## hexagonal Al3CoPt2Hf3 in No. 189
SevenNet-l3i5 (machine-learned potential) results
lowest optical phonon frequency at Γ (imaginary shown as negative): 56.21 cm^-1

## C52H32N6 in P-1, at 1 GPa
SevenNet-0+D3(BJ) (machine-learned potential) results
lowest optical phonon frequency at Γ (imaginary shown as negative): 43.95 cm^-1